Calculated properties

amorphous InGaZnO4 of low density (4.75 g/cm³), Ga atom (bonded to 4 O at 1.83 to 1.90 Å), defect-free, quenched sample 4 / DFT-r2SCAN (remark: such values missed their lab check; a learned potential made the glass) / quadrupole coupling C_Q of ⁷¹Ga: 19.4 MHz / field-gradient asymmetry η: 0.51
amorphous InGaO_x (In/Ga = 1/1), Ga atom (bonded to 4 O; 3.54 Å from the defect) at an O vacancy (charge 0; the missing O was bonded to 2 In and 1 Ga; nearest metals In at 1.8 Å, In at 2.3 Å, Ga at 3.0 Å, Ga at 3.1 Å and Ga at 3.3 Å) / DFT-r2SCAN (remark: such values missed their lab check; a learned potential made the glass) / quadrupole coupling C_Q of ⁷¹Ga: -17.8 MHz / field-gradient asymmetry η: 0.49
amorphous Ga2O3, Ga atom (bonded to 5 O at 1.81 to 2.10 Å), defect-free, quenched sample 3 / DFT-r2SCAN (remark: such values missed their lab check; a learned potential made the glass) / quadrupole coupling C_Q of ⁷¹Ga: -17.1 MHz / field-gradient asymmetry η: 0.13
a-In–Ga–Zn–O with cation ratio In:Ga:Zn = 4:2:3, Ga atom (bonded to 5 O at 1.86 to 2.13 Å), defect-free, quenched sample 6 / LAK on r²SCAN geometries (remark: such values missed their lab check; a learned potential made the glass) / quadrupole coupling C_Q of ⁷¹Ga: -18.7 MHz
amorphous InGaO_x (In/Ga = 3/1), Ga atom (bonded to 5 O; 2.51 Å from the defect) at interstitial H (charge -1; as a hydroxyl; nearest metals Ga at 2.4 Å, Ga at 2.5 Å, In at 2.7 Å, Ga at 2.8 Å and In at 3.0 Å) / LAK on r²SCAN geometries (remark: such values missed their lab check; a learned potential made the glass; it may ionize in a larger cell; metals trap two of the electrons, and in HSE06 such forms are almost never as stable as charge +1; includes a lasting rearrangement of the glass) / quadrupole coupling C_Q of ⁷¹Ga: 20.3 MHz
a-In–Ga–Zn–O with cation ratio In:Ga:Zn = 3:1:2, Ga atom (bonded to 4 O at 1.80 to 1.87 Å), defect-free, quenched sample 1 / HSE06 on r²SCAN geometries (remark: such values missed their lab check; a learned potential made the glass) / quadrupole coupling C_Q of ⁷¹Ga: -17.6 MHz
a-In–Ga–Zn–O with cation ratio In:Ga:Zn = 1:3:2, Ga atom (bonded to 4 O; 3.54 Å from the defect) at interstitial H (charge -1; as a hydroxyl; nearest metals Ga at 2.4 Å, Zn at 2.6 Å, In at 3.0 Å, Ga at 3.1 Å and Zn at 3.3 Å) / HSE06 on r²SCAN geometries (remark: such values missed their lab check; a learned potential made the glass; metals trap two of the electrons, and in HSE06 such forms are almost never as stable as charge +1; includes a lasting rearrangement of the glass) / quadrupole coupling C_Q of ⁷¹Ga: 13.3 MHz
amorphous In-Ga oxide (In:Ga = 1:5), Ga atom (bonded to 5 O at 1.83 to 2.04 Å), defect-free, quenched sample 2 / HSE06 on r²SCAN geometries (remark: such values missed their lab check; a learned potential made the glass) / quadrupole coupling C_Q of ⁷¹Ga: -18.3 MHz
a-In–Ga–Zn–O with cation ratio In:Ga:Zn = 2:1:2, Ga atom (bonded to 4 O at 1.82 to 1.88 Å), defect-free, quenched sample 4 / HSE06 on r²SCAN geometries (remark: such values missed their lab check; a learned potential made the glass; the sign means little, as η is near 1) / quadrupole coupling C_Q of ⁷¹Ga: -12.9 MHz